α-quartz SiO2(10-10) with 7.6 vicinal silanols per nm², surface O atom (bonded to H and Si, and to B of the adsorbate; donating an H bond to O; 0.1 Å below the adsorbate-free surface's top heavy atom) beside intact adsorbed BCl3, coverage 0.76 per nm²; r2SCAN+rVV10; O–H bond length 1.05 Å; O–Si bond length 1.68 Å; O–B bond length to the adsorbate 1.54 Å; length of the hydrogen bond donated to oxygen, measured between H and the acceptor 1.43 Å